Q: What does HSE06-D3(BJ)//r2SCAN+rVV10 give for the reaction Mn(OH)* + Cl* → Mn vacancy + MnCl(OH)(g) at a top Mn atom (originally bonded to 5 Cl) on MnCl2(10-14) facet (1.58 nm² cell) (remark: not checked against measurements)?
A: The energy change on desorption of the etch product is 3.48 eV.

Task: estimate the rev-vdW-DF2//r2SCAN+rVV10 result for the reaction HfI4* → Hf vacancy + HfI4(g) at a top Hf atom (originally bonded to 6 F) on HfOF2 in the amorphous phase (1.39 nm² cell) (remark: not checked against measurements; a state may be metastable; one site of one small amorphous model).
Answer: energy change on desorption of the etch product 1.35 eV

Q: What does HSE06-D3(BJ)//r2SCAN+rVV10 give for the reaction Ga(C2H5)2* + F* → Ga vacancy + GaF(C2H5)2(g) at a top Ga atom (originally bonded to 5 F) on GaF3 in the amorphous phase (1.39 nm² cell) (remark: not checked against measurements; a state may be metastable; one site of one small amorphous model)?
A: The energy change on desorption of the etch product is 2.30 eV.

Task: estimate the rev-vdW-DF2//r2SCAN+rVV10 result for the reaction Zr(acnac)* + 3 F* → ZrF3(acnac)(g) (acnac = 4-iminopent-2-en-2-olate) at the added Zr atom (originally bonded to 6 F) on β-ZrF4(100) with one added ZrF4 unit (1.54 nm² cell) (remark: not checked against measurements).
Answer: energy change on desorption of the etch product 1.90 eV

Q: What does rev-vdW-DF2//r2SCAN+rVV10 give for the reaction Hf(THF)2* + 4 F* → Hf vacancy + HfF4(THF)2(g) at a top Hf atom (originally bonded to 6 F) on HfF4(100) facet (1.52 nm² cell) (remark: not checked against measurements)?
A: The energy change on desorption of the etch product is 3.25 eV.

Q: What does r2SCAN+rVV10 give for the reaction Co(PEt3)* + 2 Cl* → CoCl2(PEt3)(g) at the added Co atom (originally bonded to 4 Cl) on CoCl2(10-14) with an extra CoCl2 formula unit (1.49 nm² cell) (remark: not checked against measurements; another spin state is close in energy)?
A: The energy change on desorption of the etch product is 2.16 eV.

Q: What does ωB97M-V//r2SCAN+rVV10 give for the reaction Zr(NMe2)4* → Zr vacancy + Zr(NMe2)4(g) at a top Zr atom (originally bonded to 6 F; already out on the surface, 6.4 Å from its lattice site) on fluorine-terminated m-ZrO2(-111) with a F surface density of 18.0 nm⁻² (in a rebuilt form of the surface, 1.33 nm² cell) (remark: not checked against measurements; includes a rearrangement of the surface; the surface has many rebuilt forms, and lower ones may exist; the surface is metastable, as it has a lower form)?
A: The energy change on desorption of the etch product is 3.66 eV.

Q: What does HSE06-D3(BJ)//r2SCAN+rVV10 give for the reaction La(CH3COO)3* → La vacancy + La(CH3COO)3(g) at a top La atom (originally bonded to 8 Cl) on LaCl3(10-10) facet (1.96 nm² cell) (remark: not checked against measurements)?
A: The energy change on desorption of the etch product is 5.20 eV.

Task: estimate the r2SCAN+rVV10 result for the reaction Al(en)* + 3 F* → Al vacancy + AlF3(en)(g) (en = ethylenediamine) at a top Al atom (originally bonded to 3 F and 3 O) on fluorinated α-Al2O3(0001) with 10.2×10¹⁴ F/cm² (in a rebuilt form of the surface, 1.37 nm² cell) (remark: not checked against measurements; a state may be metastable; the surface has many rebuilt forms, and lower ones may exist).
Answer: energy change on desorption of the etch product 6.00 eV

Task: estimate the HSE06-D3(BJ)//r2SCAN+rVV10 result for the reaction Cd(TMEDA)* + 2 F* → Cd vacancy + CdF2(TMEDA)(g) (TMEDA = tetramethylethylenediamine) at a top Cd atom (originally bonded to 7 F) on CdF2(111) facet (1.50 nm² cell) (remark: not checked against measurements).
Answer: energy change on desorption of the etch product 4.08 eV

Q: What does r2SCAN+rVV10 give for the reaction SnBr4* → Sn vacancy + SnBr4(g) at a top Sn atom (originally bonded to 6 F) on SnF4(001) facet (1.65 nm² cell) (remark: not checked against measurements; a state may be metastable)?
A: The energy change on desorption of the etch product is 1.85 eV.

Task: estimate the r2SCAN+rVV10 result for the reaction Zn(PEt3)* + 2 F* → Zn vacancy + ZnF2(PEt3)(g) at a top Zn atom (originally bonded to 5 F) on ZnF2(110) facet (1.65 nm² cell) (remark: not checked against measurements).
Answer: energy change on desorption of the etch product 5.05 eV

Q: What does RPBE//r2SCAN+rVV10 give for the reaction Cu(NH3)2* + Cl* → Cu vacancy + CuCl(NH3)2(g) at a top Cu atom (originally bonded to 3 Cl) on CuCl(110) (1.60 nm² cell) (remark: not checked against measurements; a state is an ion pair, not a neutral adsorbed molecule; the whole slab distorted, so it may not be the real surface)?
A: The energy change on desorption of the etch product is 1.04 eV.

Task: estimate the rev-vdW-DF2//r2SCAN+rVV10 result for the reaction Sc(OCH3)3* → Sc vacancy + Sc(OCH3)3(g) at a top Sc atom (originally bonded to 6 F) on hexacoordinate site on the (100) face of ScF3 (1.62 nm² cell) (remark: not checked against measurements; includes a rearrangement of the surface; the vacancy's form may be peculiar to r2SCAN+rVV10).
Answer: energy change on desorption of the etch product 4.55 eV

Q: What does RPBE//r2SCAN+rVV10 give for the reaction YCl3(TMEDA)* + 3 H* (on O) → Y vacancy holding 3 H + YCl3(TMEDA)(g) (TMEDA = tetramethylethylenediamine) at a top Y atom (originally bonded to 5 O) on clean Y2O3(111) slab with the bixbyite structure (1.94 nm² cell) (remark: not checked against measurements; a state may be metastable)?
A: The energy change on desorption of the etch product is 2.89 eV.

Q: What does RPBE//r2SCAN+rVV10 give for the reaction Y(HCOO)3* → Y vacancy + Y(HCOO)3(g) at a top Y atom (originally bonded to 8 F) on YF3(010) facet (1.66 nm² cell) (remark: not checked against measurements; a state may be metastable)?
A: The energy change on desorption of the etch product is 2.21 eV.

Task: estimate the r2SCAN+rVV10 result for the reaction Al(en)* + 3 F* → AlF3(en)(g) (en = ethylenediamine) at the added Al atom (originally bonded to 5 F) on α-AlF3(01-12) with one added AlF3 unit (1.92 nm² cell) (remark: not checked against measurements).
Answer: energy change on desorption of the etch product 4.33 eV

Task: estimate the rev-vdW-DF2//r2SCAN+rVV10 result for the reaction Cu(PMe3)2* + Br* → Cu vacancy + CuBr(PMe3)2(g) at a top Cu atom (originally bonded to 3 Br) on CuBr(110) facet (1.78 nm² cell) (remark: not checked against measurements; a state may be metastable; the whole slab distorted, so it may not be the real surface).
Answer: energy change on desorption of the etch product 1.76 eV

Task: estimate the rev-vdW-DF2//r2SCAN+rVV10 result for the reaction NiCl2(CO)2* + 2 H* (on O) → Ni vacancy holding 2 H + NiCl2(CO)2(g) at a top Ni atom (originally bonded to 5 O) on bare (100) facet of NiO (1.38 nm² cell) (remark: not checked against measurements; a state may be metastable; another spin state is close in energy; electrons also move or pair).
Answer: energy change on desorption of the etch product 2.71 eV

Task: estimate the r2SCAN+rVV10 result for the reaction Sn(NMe3)* + 4 F* → Sn vacancy + SnF4(NMe3)(g) at a top Sn atom (originally bonded to 5 O and 1 F) on fluorinated (110)-oriented rutile SnO2 with a surface fluorine concentration of 9.3 atoms nm⁻² (1.29 nm² cell) (remark: not checked against measurements; a state may be metastable; sensitive to the slab's thickness).
Answer: energy change on desorption of the etch product 4.78 eV

Task: estimate the r2SCAN+rVV10 result for the reaction GaCl3(N2H4)2* + 3 H* (on O) → Ga vacancy holding 3 H + GaCl3(N2H4)2(g) at a top Ga atom (originally bonded to 3 O) on bare β-Ga2O3(010) (1.37 nm² cell) (remark: not checked against measurements; a state may be metastable; the surface is metastable, as it has a lower form).
Answer: energy change on desorption of the etch product 4.25 eV

Task: estimate the HSE06-D3(BJ)//r2SCAN+rVV10 result for the reaction NiI* + Cl* → NiClI(g) at the added Ni atom (originally bonded to 4 Cl) on NiCl2(10-14) with one added NiCl2 unit (1.44 nm² cell) (remark: not checked against measurements).
Answer: energy change on desorption of the etch product 1.60 eV

Q: What does RPBE//r2SCAN+rVV10 give for the reaction Hf(C2H5)4* → Hf vacancy + Hf(C2H5)4(g) at a top Hf atom (originally bonded to 6 F) on HfF4 in the amorphous phase (1.39 nm² cell) (remark: not checked against measurements; one site of one small amorphous model)?
A: The energy change on desorption of the etch product is -0.30 eV.

Task: estimate the RPBE//r2SCAN+rVV10 result for the reaction Ti(tfac)4* + 4 H* (on O) → Ti vacancy holding 4 H + Ti(tfac)4(g) (tfac = trifluoroacetylacetonate) at a top Ti atom (originally bonded to 5 O) on clean rutile TiO2(110) surface (1.15 nm² cell) (remark: not checked against measurements; crowded by its periodic images; sensitive to the slab's thickness).
Answer: energy change on desorption of the etch product -2.17 eV